Compound & Space group & System & Functional & d_min(H–C), q = +2 [Å] & off-center distance of the H dopant, charge state +2 [Å] & d_min(H–Si), q = 0 [Å] & off-center distance of the H dopant, charge state 0 [Å] & d_min(H–C), q = -2 [Å] & off-center distance of the H dopant, charge state -2 [Å] \\
\hline
orthorhombic Si2CN4 (silicon carbodiimide nitride) & No. 41 & hydrogen at the nitrogen position, at the 8b Wyckoff position with 1 C nearest neighbours, average distance 1.21 Å & DD-RSH-CAM & 1.08 & 1.39 & 1.45 & 0.35 & 1.09 & 1.57 \\